First-principles data

| crystal | space group | functional | max. phonon frequency [1/cm] | phonon band center [1/cm] | Debye temperature θD from the average phonon frequency [K] | largest gap in the phonon spectrum [1/cm] | ZPVE [meV atom⁻¹] | specific heat capacity at constant volume cV (T = 298 K) [J/g·K] |
|---|---|---|---|---|---|---|---|---|
| Cu3B7O13Br | F-43c | r²SCAN | 1277 | 608 | 1167 | 15 | 113.1 | 0.589 |